Calculated properties

half-Heusler HfPdSn by PBE → calculated band gap 0.38 eV
AgMgF<sub>3</sub> (R-3c) by HSE06 → calculated band gap 4.28 eV